Calculated properties

| compound | space group | case | method | result |
|---|---|---|---|---|
| SiSn | Fmmm | -2.4% isotropic strain within the (010) plane | PBEsol | distance from tin to the furthest atom in its first coordination sphere 2.732 Å; strain perpendicular to the (010) plane 2.170 % |
| AgCuAu2Sn2 | Immm | -1.5% [001] uniaxial strain | PBE | distance from tin to the furthest atom in its first coordination sphere 3.058 Å |
| Sn2Si3Ge5 | C2 | -1% [100] uniaxial strain | PBEsol | distance from tin to the furthest atom in its first coordination sphere 2.634 Å; mean transverse normal strain 0.250 % |
| TiSnS4 | Imma | -1.5% isotropic strain within the (001) plane | PBE | distance from tin to the furthest atom in its first coordination sphere 2.647 Å; strain perpendicular to the (001) plane 1.318 % |
| Ba4AlSn3 | Pmm2 | +1.2% isotropic strain within the (001) plane | PBE | distance from tin to the furthest atom in its first coordination sphere 3.002 Å; strain perpendicular to the (001) plane -0.855 % |
| SnGe2Si3N8 | Pm | +1% [010] uniaxial strain | PBE | distance from tin to the furthest atom in its first coordination sphere 2.026 Å; mean transverse normal strain -0.168 % |
| SnBi2Se2S | Imm2 | +0.5% uniaxial strain along [010] | PBE | distance from tin to the furthest atom in its first coordination sphere 3.112 Å; mean transverse normal strain -0.094 % |
| WSnS2Te2 | Imm2 | - | PBEsol | distance from tin to the furthest atom in its first coordination sphere 3.088 Å |
| α-tin(II) sulfide | - | -1.5% isotropic strain within the (100) plane | rev-vdW-DF2 | distance from tin to the furthest atom in its first coordination sphere 2.690 Å; strain perpendicular to the (100) plane 0.854 % |
| Ba2SnTiO6 | Amm2 | +1.5% [001] uniaxial strain | PBEsol | distance from tin to the furthest atom in its first coordination sphere 2.073 Å; mean transverse normal strain -0.266 % |
| Sn2S3Se | Ima2 | +1% isotropic strain within the (001) plane | PBE | distance from tin to the furthest atom in its first coordination sphere 2.733 Å; strain perpendicular to the (001) plane -0.477 % |
| SnGe7 | Cm | +1% isotropic strain within the (001) plane | PBEsol | distance from tin to the furthest atom in its first coordination sphere 2.645 Å; strain perpendicular to the (001) plane -0.673 % |
| SnPtS4 | P2/m | P = 4 GPa | PBE+D3(BJ) | distance from tin to the furthest atom in its first coordination sphere 2.564 Å; change in cell volume -8.459 % |
| Ba3Ti2SnO9 | Pmm2 | - | PBEsol | distance from tin to the furthest atom in its first coordination sphere 2.097 Å |
| Sn5Ge4Si | Cm | +2% [010] uniaxial strain | r2SCAN | distance from tin to the furthest atom in its first coordination sphere 2.835 Å; mean transverse normal strain -0.439 % |
| SnGe3S2Se2 | Pm | +1.6% isotropic strain within the (001) plane | rVV10 | distance from tin to the furthest atom in its first coordination sphere 2.846 Å; strain perpendicular to the (001) plane -0.887 % |
| Sr2SnZrO6 | Pmm2 | P = 4 GPa | PBEsol | distance from tin to the furthest atom in its first coordination sphere 2.046 Å; change in cell volume -2.377 % |
| Si3Ge2Sn | Imm2 | -1% isotropic strain within the (001) plane | PBE | distance from tin to the furthest atom in its first coordination sphere 2.608 Å; strain perpendicular to the (001) plane 0.758 % |
| Au2Ag3In5Sn2 | Cm | +2% biaxial strain in the (001) plane | PBEsol | distance from tin to the furthest atom in its first coordination sphere 3.607 Å |
| Ni3Cu3Sn2 | Amm2 | - | PBEsol | distance from tin to the furthest atom in its first coordination sphere 2.708 Å |
| epsilon-Ag3Sn | Pmmn | +1.5% biaxial strain in the (001) plane | PBE | distance from tin to the furthest atom in its first coordination sphere 3.090 Å; strain perpendicular to the (001) plane -1.712 % |
| SnSi3CGe3 | Pmm2 | -1.2% isotropic strain within the (001) plane | r2SCAN | distance from tin to the furthest atom in its first coordination sphere 2.566 Å; strain perpendicular to the (001) plane 0.864 % |
| eta-AuSn4 | Ccce | - | r2SCAN | distance from tin to the furthest atom in its first coordination sphere 3.069 Å |
| SnAl2 | Immm | P = 3 GPa | PBE | distance from tin to the furthest atom in its first coordination sphere 3.166 Å; change in cell volume -4.757 % |
| Hg4SnGeSe8 | C2 | +1.2% [010] uniaxial strain | PBE | distance from tin to the furthest atom in its first coordination sphere 2.585 Å; mean transverse normal strain -0.314 % |
| Sn2Ge3SiN8 | Pm | -1% isotropic strain within the (001) plane | PBE | distance from tin to the furthest atom in its first coordination sphere 2.109 Å; strain perpendicular to the (001) plane 0.651 % |
| SnZrTi2O8 | Pmm2 | at 3 GPa | PBEsol | distance from tin to the furthest atom in its first coordination sphere 2.007 Å; change in cell volume -1.717 % |
| Sn3GeO8 | Immm | - | PBE | distance from tin to the furthest atom in its first coordination sphere 2.110 Å |
| AuSn8Sb | C222 | +3% biaxial strain in the (100) plane | PBE | distance from tin to the furthest atom in its first coordination sphere 3.430 Å; strain perpendicular to the (100) plane -3.155 % |
| Sn3CdO4 | C2/m | +1.2% isotropic strain within the (001) plane | rev-vdW-DF2 | distance from tin to the furthest atom in its first coordination sphere 2.456 Å; strain perpendicular to the (001) plane -1.054 % |
| Sn2Cd2Se3Te | Pmmm | - | PBE | distance from tin to the furthest atom in its first coordination sphere 3.103 Å |
| SnSi3 | Fmm2 | -0.75% isotropic strain within the (010) plane | PBEsol | distance from tin to the furthest atom in its first coordination sphere 2.612 Å; strain perpendicular to the (010) plane 0.675 % |